At the HSEsol level, rhombohedral NiAuAg$_{2}$ (R3m, no. 160) shows a net spin moment of 0.25 μB per atom.

According to PBEsol, trigonal Cr$_{3}$Co$_{4}$Ge$_{2}$ (P-3m1, no. 164) has a net spin moment of 0.77 μB per atom.